## β-Si3N4(0001) with 6.0 OH and 6.0 NH per nm², carrying the product of O-H* + Ru(dmpd)2 → O-Ru(dmpd)* + Hdmpd, reaction Ru(dmpd)* + H2 → RuH* + Hdmpd, surface cell area 1.50 nm², p = 10 Pa
transition-state theory on r2SCAN+rVV10 results
remark: not checked against measurements; the precursor's own reaction is doubtful; the slab has a lower form
E_A (Arrhenius) for volatile product desorption at 250 °C: 2.80 eV
lg(A/s⁻¹), desorption of the gaseous product, T = 250 °C: 20.8
log10 of the rate coefficient for desorption of the gaseous product in s⁻¹ at 250 °C: -6.1

## silicon (100)-(2×1) surface in which every dimer carries one NH₂ group and one hydrogen atom (NH₂ always on the same side of the row), reaction [C4H9S]* + HfCl4 → Cl* + [C4H9S]HfCl3 at a full inhibitor layer of butanethiol (bound by BuSH + NH2* → C4H9S* + NH3; 3.4 per nm²), less one molecule per cell,, surface cell area 1.18 nm², p = 10 Pa
transition-state theory on r2SCAN+rVV10 results
remark: not checked against measurements; the separated products may be too high; with estimated vibrations
E_A (Arrhenius) for volatile product desorption at 250 °C: 1.32 eV
lg(A/s⁻¹), desorption of the gaseous product, T = 250 °C: 20.6
log10 of the rate coefficient for desorption of the gaseous product in s⁻¹ at 250 °C: 8.0

## OH-terminated a-MoO₃ (4.1 OH/nm²) as a model for molybdenum native oxide, reaction Ru(tmm)(CO)3 → Ru(tmm)(CO)2* + CO (Ru(tmm)(CO)3 = tricarbonyl(trimethylenemethane)ruthenium) at a full inhibitor layer of aniline (bound by aniline + OH* → C6H6N* + H2O; 2.7 per nm²), less one molecule per cell,, surface cell area 1.46 nm², p = 10 Pa
transition-state theory on HSE06-D3(BJ)//r2SCAN+rVV10 results
remark: not checked against measurements; a structure isn't fully relaxed; one patch of a glass that a learned potential made; with estimated vibrations
E_A (Arrhenius) for volatile product desorption at 250 °C: 0.17 eV
log10 of the rate coefficient for desorption of the gaseous product in s⁻¹ at 250 °C: 12.6

## α-cristobalite SiO₂(101) surface with a single-silanol density of 4.9 nm⁻², reaction O-H* + Hf(NEtMe)4 → O-Hf(NEtMe)3* + HNEtMe (Hf(NEtMe)4 = tetrakis(ethylmethylamido)hafnium), surface cell area 1.63 nm², p = 10 Pa
transition-state theory on optB88-vdW//r2SCAN+rVV10 results
remark: not checked against measurements; an upper limit
E_A (Arrhenius) for volatile product desorption at 250 °C: 0.75 eV
log10 of the rate coefficient for desorption of the gaseous product in s⁻¹ at 250 °C: 12.0

## Cu2O(100) with 5.6 bridging OH per nm² (a model of copper's native oxide), carrying the product of O-H* + Ru(dmpd)2 → O-Ru(dmpd)* + Hdmpd, reaction Ru(dmpd)* + H2 → RuH* + Hdmpd, surface cell area 1.43 nm², p = 10 Pa
transition-state theory on HSE06-D3(BJ)//r2SCAN+rVV10 results
remark: not checked against measurements; the precursor's own reaction is doubtful; the reference surface relaxed to a lower form
E_A (Arrhenius) for volatile product desorption at 250 °C: 2.37 eV
log10 of the rate coefficient for desorption of the gaseous product in s⁻¹ at 250 °C: -2.2

## amorphous Al₂O₃ film surface with an areal OH density of 7.2/nm², reaction C4H7O2* + H2 → nPrCOOH + H* at a full inhibitor layer of butanoic acid (bound by nPrCOOH + OH* → C4H7O2* + H2O; 4.5 per nm²), surface cell area 1.11 nm², p = 10 Pa
transition-state theory on HSE06-D3(BJ)//r2SCAN+rVV10 results
remark: r2SCAN+rVV10 missed its lab check on layers' densities and losses; one patch of a glass that a learned potential made; the reference surface relaxed to a lower form; the slab has a lower form
E_A (Arrhenius) for volatile product desorption at 250 °C: 0.67 eV
log10 of the rate coefficient for desorption of the gaseous product in s⁻¹ at 250 °C: 10.7

## clean Cu(111), reaction [CH3O3S]* + Ru(tmm)(CO)3 → [CH3O3S]Ru(tmm)(CO)2* + CO (Ru(tmm)(CO)3 = tricarbonyl(trimethylenemethane)ruthenium) at a full inhibitor layer of methanesulfonic acid (bound by MeSO3H → CH3SO3* + ½ H2; 5.4 per nm²), surface cell area 1.48 nm², p = 10 Pa
transition-state theory on rev-vdW-DF2//r2SCAN+rVV10 results
remark: not checked against measurements; the reference layer relaxed to a lower form; with estimated vibrations
E_A (Arrhenius) for volatile product desorption at 250 °C: 0.18 eV
log10 of the rate coefficient for desorption of the gaseous product in s⁻¹ at 250 °C: 12.7

## wurtzite CoO(0001) with 5.7 bridging OH per nm² (a model of native cobalt oxide), reaction [C4H9O3P]H* + HfCl4 → [C4H9O3P]HfCl3* + HCl at a full inhibitor layer of butylphosphonic acid (bound by BuPO3H2 → PC4H10O3* + H*; 2.8 per nm²), surface cell area 1.40 nm², p = 10 Pa
transition-state theory on r2SCAN+rVV10 results
remark: not checked against measurements; a chelated product may be lower; the rate leaves out the wait in a deeper state, so may be far too fast; with estimated vibrations
E_A (Arrhenius) for volatile product desorption at 250 °C: 0.43 eV
lg(A/s⁻¹), desorption of the gaseous product, T = 250 °C: 15.9
log10 of the rate coefficient for desorption of the gaseous product in s⁻¹ at 250 °C: 11.8

## bare TiN(100) surface, reaction [CH3O]* + Mo(cht)(CO)3 → [CH3O]Mo(cht)(CO)2* + CO (Mo(cht)(CO)3 = tricarbonyl(cycloheptatriene)molybdenum) at a full inhibitor layer of trimethoxy(propyl)silane (bound by Si(nPr)(OMe)3 → SiC5H13O2* + CH3O*; 1.7 per nm²), less one molecule per cell,, surface cell area 1.78 nm², p = 10 Pa
transition-state theory on optB88-vdW//r2SCAN+rVV10 results
remark: not checked against measurements; a spectator ligand has slipped on or left its metal; the separated products may be too high; with estimated vibrations
E_A (Arrhenius) for volatile product desorption at 250 °C: 1.07 eV
log10 of the rate coefficient for desorption of the gaseous product in s⁻¹ at 250 °C: 6.6

## amorphous HfO₂ film surface with an areal OH density of 6.7/nm², reaction C2H6ClOSi* + H* → C2H7ClOSi at a full inhibitor layer of dichlorodimethylsilane (bound by SiMe2Cl2 + H* → SiC2H6Cl* + HCl; 3.3 per nm²), cell footprint 1.19 nm²
transition-state theory on ωB97M-V//r2SCAN+rVV10 results
remark: r2SCAN+rVV10 missed its lab check on layers' densities and losses; one patch of a glass that a learned potential made
E_A (Arrhenius) for volatile product desorption at 250 °C: 0.99 eV
log10 of the rate coefficient for desorption of the gaseous product in s⁻¹ at 250 °C: 8.7

## Si0.5Ge0.5(100), with OH on each dimer's Si and H on its Ge, on alternate sides of the row, reaction O-H* + Hf(NMe2)4 → O-Hf(NMe2)3* + HNMe2 (Hf(NMe2)4 = tetrakis(dimethylamido)hafnium), 1.22 nm² cell, gas at 10 Pa
transition-state theory on r2SCAN+rVV10 results
remark: not checked against measurements; an upper limit; one random arrangement of the alloy
E_A (Arrhenius) for volatile product desorption at 250 °C: 0.71 eV
lg(A/s⁻¹), desorption of the gaseous product, T = 250 °C: 18.7
log10 of the rate coefficient for desorption of the gaseous product in s⁻¹ at 250 °C: 11.9

## hydroxylated rutile SnO₂(110) surface, terminal OH density 4.7 nm⁻² and bridging OH density 4.7 nm⁻², reaction O-H* + RuCp2 → O-Ru(C5H5)* + CpH (RuCp2 = bis(cyclopentadienyl)ruthenium), surface cell area 1.29 nm², p = 10 Pa
transition-state theory on optB88-vdW//r2SCAN+rVV10 results
remark: not checked against measurements; other bonds change too; sensitive to the slab's thickness
E_A (Arrhenius) for volatile product desorption at 250 °C: 1.16 eV
log10 of the rate coefficient for desorption of the gaseous product in s⁻¹ at 250 °C: 7.0

## hydroxylated monoclinic ZrO₂(1̄11) with 4.5 bridging OH nm⁻², reaction [C2H5O]* + MoCl5 → Cl* + [C2H5O]MoCl4 at a full inhibitor layer of ethanol (bound by EtOH + OH* → C2H5O* + H2O; 4.5 per nm²), surface cell area 1.33 nm², p = 10 Pa
transition-state theory on HSE06-D3(BJ)//r2SCAN+rVV10 results
remark: not checked against measurements; in the adsorbed product the ligand only bridges to the surface; with estimated vibrations
E_A (Arrhenius) for volatile product desorption at 400 °C: 1.57 eV
log10 of the rate coefficient for desorption of the gaseous product in s⁻¹ at 400 °C: 7.5

## bare W(110), reaction C3H7O* + H2 → iPrOH + H* at a full inhibitor layer of isopropanol (bound by iPrOH → C3H7O* + ½ H2; 4.0 per nm²), 1.48 nm² cell, gas at 10 Pa
transition-state theory on optB88-vdW//r2SCAN+rVV10 results
remark: r2SCAN+rVV10 missed its lab check on layers' densities and losses
E_A (Arrhenius) for volatile product desorption at 250 °C: 0.47 eV
log10 of the rate coefficient for desorption of the gaseous product in s⁻¹ at 250 °C: 13.0

## AlN(0001), with NH2 on three in four of the top Al atoms and NH3 on the rest, carrying the product of N-H* + MoCp2H2 → N-MoH2(C5H5)* + CpH, reaction MoH2(C5H5)* + H2 → MoH3* + CpH, surface cell area 1.00 nm², p = 10 Pa
transition-state theory on HSE06-D3(BJ)//r2SCAN+rVV10 results
remark: not checked against measurements; the polar slab has an unscreened field; the precursor's own reaction is doubtful
E_A (Arrhenius) for volatile product desorption at 250 °C: 1.92 eV
log10 of the rate coefficient for desorption of the gaseous product in s⁻¹ at 250 °C: 0.7

## amorphous WO3 with 4.1 OH per nm² (a model of tungsten's native oxide), reaction C5H13O3Si* + H* → C5H14O3Si at a full inhibitor layer of trimethoxy(propyl)silane (bound by Si(nPr)(OMe)3 + H* → SiC5H13O2* + CH4O; 2.0 per nm²), 1.46 nm² cell
transition-state theory on ωB97M-V//r2SCAN+rVV10 results
remark: r2SCAN+rVV10 missed its lab check on layers' densities and losses; one patch of a glass that a learned potential made; other bonds change too; the reference surface relaxed to a lower form
E_A (Arrhenius) for volatile product desorption at 250 °C: 1.82 eV
log10 of the rate coefficient for desorption of the gaseous product in s⁻¹ at 250 °C: 2.9

## bare TiSi₂(001) in the C54 phase, reaction C4H7O* + H2O → butanal + OH* at a full inhibitor layer of butanal (bound by butanal → C4H7O* + H*; 3.8 per nm²), surface cell area 1.57 nm², p = 10 Pa
transition-state theory on rev-vdW-DF2//r2SCAN+rVV10 results
remark: r2SCAN+rVV10 missed its lab check on layers' densities and losses; the slab has a lower form
E_A (Arrhenius) for volatile product desorption at 250 °C: 1.17 eV
log10 of the rate coefficient for desorption of the gaseous product in s⁻¹ at 250 °C: 6.4

## disordered RuO₂/Ru(0001) with 3.8 OH nm⁻², a stand-in for ruthenium's native oxide, reaction [C4H9O3P]H* + Ru(EtCp)2 → [C4H9O3P]Ru(EtCp)* + EtCpH (Ru(EtCp)2 = bis(ethylcyclopentadienyl)ruthenium) at a full inhibitor layer of butylphosphonic acid (bound by BuPO3H2 + OH* → PC4H10O3* + H2O; 3.8 per nm²), less one molecule per cell,, surface cell area 1.57 nm², p = 10 Pa
transition-state theory on optB88-vdW//r2SCAN+rVV10 results
remark: not checked against measurements; its electronic state is in doubt; one patch of a glass that a learned potential made; the reference layer relaxed to a lower form; with estimated vibrations
E_A (Arrhenius) for volatile product desorption at 250 °C: 1.21 eV
log10 of the rate coefficient for desorption of the gaseous product in s⁻¹ at 250 °C: 6.4

## Ge(100)-(2×1), with one H on each dimer atom, reaction Ge-H* + HfCl4 → Ge-Cl* + HfHCl3, 1.28 nm² cell, gas at 10 Pa
transition-state theory on optB88-vdW//r2SCAN+rVV10 results
remark: not checked against measurements
E_A (Arrhenius) for volatile product desorption at 250 °C: 0.68 eV
log10 of the rate coefficient for desorption of the gaseous product in s⁻¹ at 250 °C: 10.9